When the reaction O-H* + Si2H6 → O-SiH2(SiH3)* + H2 on amorphous SiO2 with 4.1 OH per nm² (1.45 nm² cell, gas at 10 Pa) is calculated with transition-state theory on ωB97M-V//r2SCAN+rVV10 (remark: not checked against measurements; one patch of a glass that a learned potential made; the slab has a lower form), the log10 of the rate constant of desorption of the gaseous product in s⁻¹ (250 °C) is 12.4.